DFT results

Within DFT-PBE, tetragonal Mn3Ru3In2C2 (space group P4mm) is found to have a net moment of 0.8 μB per atom. Within DFT (r2SCAN), monoclinic Fe3CoB4 (space group Pm) ([001] axis strained uniaxially by -2%) is found to have a net moment of 0.7 μB per atom. CoRhAl (space group P3m1) was studied in WC, where its net moment equals 0.3 μB per atom. Within DFT (r2SCAN), Cr2TeO6 (space group P42/mnm) is found to have a net moment of 0.0 μB per atom. Fe2PBr (space group R-3m) (at 9 GPa) was studied in DFT (LDA), where its net moment equals 0.5 μB per atom. An ultrathin sheet of MoZrTaS6 (in the MoZrTaSe6 lattice) was studied in DFT (r2SCAN), where its net moment equals 0.3 μB per atom. Within LAK, LuCoMnSi2 (space group I-4m2) is found to have a net moment of 0.7 μB per atom. cubic TaCo2 (space group Fd-3m) was studied in DFT-PBE, where its net moment equals 0.1 μB per atom. An ultrathin sheet of MnFeSSe (uniaxial strain of +2.4% in the sheet plane, transverse to the shortest primitive vector, no Poisson relaxation) was studied in HSEsol (remark: doubtful), where its net moment equals 0.2 μB per atom. Gd2Ni2Cd (space group P4/mbm) was studied in PBE+U, where its net moment equals 2.9 μB per atom. Within PW91+U, tetragonal CdFeO2 (space group P4/mmm) (at 3 GPa) is found to have a net moment of 1.0 μB per atom. tetragonal cerium vanadate (space group I4_1/amd) was studied in hybrid DFT (HSE06), where its net moment equals 0.2 μB per atom.